DFT results

B2GP-PLYP-D3(BJ)//ωB97X-D3(BJ) run on the gas-phase dissociative electron attachment e⁻ + Ti(NMe2)3(SMe) → Ti(NMe2)2(SMe)⁻ + NMe2 (remark: not checked against measurements) finished: thermochemical reaction threshold ΔE(0 K) = 3.29 eV
DD-RSH-CAM run on ferroelectric lithium metatantalate (R3c), Ba_Li finished: d_NN(Ba–O) at q = +1 = 2.37 angstrom, distance of the Ba atom from the lattice site, charge +1 = 0.50 angstrom, d_NN(Ba–O) at q = 0 = 2.38 angstrom, distance of the Ba atom from the lattice site, charge 0 = 0.47 angstrom
r²SCAN on HSE06 geometries run on m-hafnium(IV) oxide, Te_O, charge -1, spin 1/2, on the O site with 3 Hf at a mean 2.08 Å, about C1 symmetry, nucleus: O with 4 Hf at 2.13 to 2.21 Å, 2.13 Å from the atom with the most spin finished: C_Q(¹⁷O) = -1.08 MHz, spin density integrated over the atom's Voronoi cell = 0.041 electrons
r²SCAN run on cubic diamond (carbon), Au_C, total magnetic moment 2 μB for q = +1 and 3 μB for q = 0 (remark: the spin is unsure; such energies were too low in their lab check) finished: vertical PL energy, conduction band electron captured by the defect at q = +1 = 2.91 eV, E_opt (vertical), electron photoionization to the conduction band from charge 0 = 3.21 eV, E_em for hole capture at q = 0 (vertical, if radiative) = 1.15 eV, vertical photoionisation energy for hole release from charge state +1 = 1.45 eV
optB88-vdW//rev-vdW-DF2 run on the reaction SiIOCH(CH3)2* → CH3CH(CH3)O* + SiI* on Si/Ti-terminated C54-TiSi2(131) (axes a < b < c) (remark: not checked against measurements) finished: surface reaction energy ΔE, each adsorbate in its own cell = -0.32 eV
r²SCAN run on polar Pca2₁ phase of HfO2 with 9.38 cat.% Sc and 9.38 cat.% V, stress-free, one Hf26Sc3V3O64 SQS, monodomain, 1 = long axis, 3 = polarization direction with fluorite as the nonpolar reference (remark: not checked against measurements) finished: C44 = 78 GPa, C55 = 44 GPa, C66 = 71 GPa
HSE06 on r²SCAN geometries run on amorphous multicomponent oxide with In, Ga and Zn cations in a mole ratio of 3:1:2, O atom (bonded to 1 Ga and 2 Zn; 2.85 Å from the defect) at an O vacancy (charge +2; the missing O was bonded to 2 In, 1 Ga and 1 Zn; nearest metals In at 2.0 Å, Ga at 2.1 Å, In at 2.6 Å, Zn at 2.8 Å and Zn at 3.2 Å) (remark: such values missed their lab check; a learned potential made the glass; includes a lasting rearrangement of the glass) finished: oxygen-17 quadrupolar coupling C_Q = 4.39 MHz
PBE0-D3(BJ) on r²SCAN+rVV10 geometries run on GeSe2 in the amorphous state, one CH4 molecule, at one cell's bottleneck, in a ring of 10 Ge and 10 Se atoms, centred 2.56 Å from the nearest atom of the undisturbed glass, closest contact H to Se 2.61 Å (remark: not checked against measurements; a learned potential made the glass) finished: E_TS − E_gas for permeation (TS: highest point of the easiest path through the glass, gas: free-gas reference state) = 0.44 eV, overall diffusion barrier along the optimal minimum-energy path (MEP) through the glass, referenced to the lowest-energy site = 0.70 eV